{"formula": "AlBNAs", "sg": "No. 160", "xc": "HSE06+D3(BJ)", "computed Eg (direct) [eV]": 1.457}